Computed values

We ran DFT (r2SCAN) on a Zn atom (bonded to 4 O; 3.09 Å from the defect) at an O vacancy (charge +2; the missing O was bonded to 1 In, 2 Ga and 1 Zn; nearest metals In at 2.3 Å, Ga at 2.3 Å, Ga at 2.4 Å, Zn at 2.9 Å and Ga at 3.0 Å) in amorphous phase of In-Ga-Zn-O with 3:2:1 cation stoichiometry (remark: such values missed their lab check; a learned potential made the glass) and found that its ⁶⁷Zn quadrupole coupling C_Q (eQV_zz/h) is 35.5 MHz and its asymmetry parameter η of the electric field gradient tensor is 0.57.
When a Zn atom (bonded to 4 O; to 5 O without the defect; 2.26 Å from the defect) at an O vacancy (charge +2; the missing O was bonded to 2 In and 2 Zn; nearest metals In at 1.8 Å, Zn at 2.0 Å, Zn at 2.3 Å, In at 3.0 Å and Ga at 3.3 Å) in amorphous In-Ga-Zn oxide (In:Ga:Zn = 2:3:1) is calculated with LAK on r2SCAN geometries (remark: such values missed their lab check; a learned potential made the glass), the ⁶⁷Zn quadrupole coupling C_Q (eQV_zz/h) is 48.2 MHz.
We ran LAK on r2SCAN geometries on a Zn atom (bonded to 5 O; to 4 O without the defect; 3.10 Å from the defect) at interstitial H (charge -1; as a hydroxyl; nearest metals Ga at 2.2 Å, Ga at 2.2 Å, Zn at 2.4 Å, Ga at 2.9 Å and Ga at 3.1 Å) in a-Ga-Zn-O (cation ratio Ga:Zn = 2:1) (remark: such values missed their lab check; a learned potential made the glass; metals trap two of the electrons) and found that its ⁶⁷Zn quadrupole coupling C_Q (eQV_zz/h) is 22.0 MHz.
We ran LAK on r2SCAN geometries on a Zn atom (bonded to 4 O; 2.42 Å from the defect) at an O vacancy holding two H (charge +2; as one H on metal and a hydroxyl; the missing O was bonded to 1 Ga and 3 Zn; nearest metals Zn at 1.7 Å, Zn at 2.0 Å, Zn at 2.9 Å, Ga at 3.0 Å and Zn at 3.1 Å) in a-Ga-Zn-O (cation ratio Ga:Zn = 1:2) (remark: such values missed their lab check; a learned potential made the glass; includes a lasting rearrangement of the glass) and found that its ⁶⁷Zn quadrupole coupling C_Q (eQV_zz/h) is 39.9 MHz.
We ran LAK on r2SCAN geometries on a Zn atom (bonded to 4 O and 1 H; to 4 O without the defect; 1.85 Å from the defect) at an O vacancy holding two H (charge 0; as two H on metals; the missing O was bonded to 1 Ga and 2 Zn; nearest metals Ga at 1.9 Å, Zn at 1.9 Å, Zn at 2.1 Å, Zn at 3.1 Å and Ga at 3.3 Å) in amorphous phase of In-Ga-Zn-O with 1:1:2 cation stoichiometry (remark: such values missed their lab check; a learned potential made the glass) and found that its ⁶⁷Zn quadrupole coupling C_Q (eQV_zz/h) is 12.2 MHz.
When a Zn atom (bonded to 5 O; 2.45 Å from the defect) at interstitial H (charge +1; as a hydroxyl; nearest metals Zn at 2.4 Å, Zn at 2.5 Å, Zn at 2.6 Å, In at 2.7 Å and Zn at 3.0 Å) in a-In-Zn-O (cation ratio In:Zn = 1:2) is calculated with LAK on r2SCAN geometries (remark: such values missed their lab check; a learned potential made the glass), the ⁶⁷Zn quadrupole coupling C_Q (eQV_zz/h) is 17.3 MHz.
We ran DFT (r2SCAN) on a Zn atom (bonded to 4 O; 3.73 Å from the defect) (the lower in coupling of 2 such) at an O vacancy (charge 0; the missing O was bonded to 1 In, 1 Ga and 2 Zn; nearest metals Zn at 1.6 Å, Zn at 1.7 Å, In at 2.2 Å, Ga at 2.4 Å and Zn at 2.8 Å) in amorphous phase of In-Ga-Zn-O with 1:3:6 cation stoichiometry (remark: such values missed their lab check; a learned potential made the glass) and found that its ⁶⁷Zn quadrupole coupling C_Q (eQV_zz/h) is 19.9 MHz and its asymmetry parameter η of the electric field gradient tensor is 0.48.
We ran HSE06 on r2SCAN geometries on a Zn atom (bonded to 3 O and 1 H; to 4 O without the defect; 1.73 Å from the defect) at an O vacancy holding two H (charge 0; as two H on metals; the missing O was bonded to 1 In, 1 Ga and 2 Zn; nearest metals Zn at 1.9 Å, Zn at 2.0 Å, In at 2.2 Å, Ga at 2.3 Å and Ga at 3.6 Å) in amorphous phase of In-Ga-Zn-O with 1:4:1 cation stoichiometry (remark: such values missed their lab check; a learned potential made the glass; includes a lasting rearrangement of the glass) and found that its ⁶⁷Zn quadrupole coupling C_Q (eQV_zz/h) is -19.4 MHz.
When a Zn atom (bonded to 4 O; 3.70 Å from the defect) at interstitial H (charge +1; as a hydroxyl; nearest metals Zn at 2.3 Å, Zn at 2.3 Å, Zn at 2.6 Å, In at 2.6 Å and In at 2.8 Å) in a-In-Zn-O (cation ratio In:Zn = 1:1) is calculated with LAK on r2SCAN geometries (remark: such values missed their lab check; a learned potential made the glass), the ⁶⁷Zn quadrupole coupling C_Q (eQV_zz/h) is 19.8 MHz.
We ran r2SCAN with semicore states on a Zn atom (bonded to 4 O at 1.94 to 2.08 Å) in amorphous In-Ga-Zn oxide (In:Ga:Zn = 2:1:3) (defect-free, quenched sample 3) (remark: such values missed their lab check; a learned potential made the glass) and found that its ⁶⁷Zn quadrupole coupling C_Q (eQV_zz/h) is 19.9 MHz.
When a Zn atom (bonded to 4 O at 1.96 to 2.07 Å) in amorphous In-Zn oxide (In:Zn = 1:5) (defect-free, quenched sample 5) is calculated with r2SCAN with semicore states (remark: such values missed their lab check; a learned potential made the glass), the ⁶⁷Zn quadrupole coupling C_Q (eQV_zz/h) is 16.8 MHz.
We ran HSE06 on r2SCAN geometries on a Zn atom (bonded to 4 O; 3.99 Å from the defect) at an O vacancy holding one H (charge -1; as H on metal; the missing O was bonded to 1 In and 3 Zn; nearest metals In at 1.5 Å, Zn at 1.8 Å, Zn at 1.9 Å, Zn at 2.2 Å and In at 3.3 Å) in a-In-Zn-O (cation ratio In:Zn = 1:3) (remark: such values missed their lab check; a learned potential made the glass; it may ionize in a larger cell; metals trap two of the electrons, and in HSE06 such forms are almost never as stable as charge +1) and found that its ⁶⁷Zn quadrupole coupling C_Q (eQV_zz/h) is 19.7 MHz.
When a Zn atom (bonded to 4 O; 2.50 Å from the defect) at an O vacancy with one H 2.5 Å away (charge -1; as H on metal; the missing O was bonded to 3 In and 1 Zn; the metals nearest to the vacant site are In at 1.6 Å, In at 1.8 Å, Zn at 2.7 Å, In at 2.7 Å and In at 3.3 Å) in amorphous In-Ga-Zn oxide (In:Ga:Zn = 5:1:3) is calculated with HSE06 on r2SCAN geometries (remark: such values missed their lab check; a learned potential made the glass; metals trap two of the electrons, and in HSE06 such forms are almost never as stable as charge +1), the ⁶⁷Zn quadrupole coupling C_Q (eQV_zz/h) is -37.7 MHz.
When a Zn atom (bonded to 4 O at 1.95 to 2.02 Å) in amorphous phase of In-Ga-Zn-O with 1:1:4 cation stoichiometry (melt-quench model no. 5, without defects) is calculated with LAK on r2SCAN geometries (remark: such values missed their lab check; a learned potential made the glass), the ⁶⁷Zn quadrupole coupling C_Q (eQV_zz/h) is -8.7 MHz.
When a Zn atom (bonded to 5 O at 1.91 to 2.48 Å) in amorphous Ga-Zn oxide (Ga:Zn = 1:5) (defect-free, quenched sample 3) is calculated with LAK on r2SCAN geometries (remark: such values missed their lab check; a learned potential made the glass; the sign means little, as η is near 1), the ⁶⁷Zn quadrupole coupling C_Q (eQV_zz/h) is 23.1 MHz.
We ran LAK on r2SCAN geometries on a Zn atom (bonded to 5 O; 3.09 Å from the defect) at interstitial H (charge +1; as a hydroxyl; nearest metals Ga at 2.5 Å, Ga at 2.5 Å, Ga at 2.8 Å, Zn at 3.1 Å and Zn at 3.3 Å) in amorphous Ga-Zn oxide (Ga:Zn = 5:1) (remark: such values missed their lab check; a learned potential made the glass) and found that its ⁶⁷Zn quadrupole coupling C_Q (eQV_zz/h) is 31.9 MHz.
We ran HSE06 on r2SCAN geometries on a Zn atom (bonded to 4 O; 3.71 Å from the defect) at an O vacancy with one H 4.1 Å away (charge +1; as H on metal; the missing O was bonded to 2 Ga and 1 Zn; the metals nearest to the vacant site are Zn at 2.0 Å, Ga at 2.5 Å, Ga at 3.3 Å, In at 3.6 Å and In at 3.7 Å) in amorphous InGaZnO4 of low density (4.75 g/cm³) (remark: such values missed their lab check; a learned potential made the glass; includes a lasting rearrangement of the glass; the sign means little, as η is near 1) and found that its ⁶⁷Zn quadrupole coupling C_Q (eQV_zz/h) is -29.4 MHz.
When a Zn atom (bonded to 4 O at 1.92 to 2.07 Å) in a-In-Zn-O (cation ratio In:Zn = 5:1) (melt-quench model no. 6, without defects) is calculated with LAK on r2SCAN geometries (remark: such values missed their lab check; a learned potential made the glass), the ⁶⁷Zn quadrupole coupling C_Q (eQV_zz/h) is -23.2 MHz.
When a Zn atom (bonded to 5 O; to 6 O without the defect; 3.68 Å from the defect) at interstitial H (charge -1; as H on metal; nearest metals Zn at 1.7 Å, Zn at 1.7 Å, Ga at 2.6 Å, Ga at 3.0 Å and Zn at 3.4 Å) in a-Ga-Zn-O (cation ratio Ga:Zn = 1:1) is calculated with HSE06 on r2SCAN geometries (remark: such values missed their lab check; a learned potential made the glass; the structure isn't a minimum in HSE06; usually not the lowest form at this charge), the ⁶⁷Zn quadrupole coupling C_Q (eQV_zz/h) is -32.1 MHz.
When a Zn atom (bonded to 3 O; to 4 O without the defect; 2.06 Å from the defect) at an O vacancy (charge 0; the missing O was bonded to 1 In, 2 Ga and 1 Zn; nearest metals In at 1.6 Å, Ga at 2.0 Å, Zn at 2.1 Å, Ga at 2.2 Å and Zn at 3.6 Å) in amorphous phase of In-Ga-Zn-O with 1:3:2 cation stoichiometry is calculated with HSE06 on r2SCAN geometries (remark: such values missed their lab check; a learned potential made the glass), the ⁶⁷Zn quadrupole coupling C_Q (eQV_zz/h) is 28.9 MHz.
We ran r2SCAN with semicore states on a Zn atom (bonded to 4 O at 1.88 to 2.06 Å) in amorphous phase of In-Ga-Zn-O with 5:1:6 cation stoichiometry (melt-quench model no. 5, without defects) (remark: such values missed their lab check; a learned potential made the glass) and found that its ⁶⁷Zn quadrupole coupling C_Q (eQV_zz/h) is -26.8 MHz.
We ran HSE06 on r2SCAN geometries on a Zn atom (bonded to 4 O; 3.53 Å from the defect) at interstitial H (charge -1; as a hydroxyl; nearest metals Zn at 2.4 Å, Zn at 2.6 Å, In at 2.7 Å, In at 2.8 Å and In at 2.8 Å) in a-In-Zn-O (cation ratio In:Zn = 2:1) (remark: such values missed their lab check; a learned potential made the glass; it may ionize in a larger cell; metals trap two of the electrons, and in HSE06 such forms are almost never as stable as charge +1) and found that its ⁶⁷Zn quadrupole coupling C_Q (eQV_zz/h) is 17.9 MHz.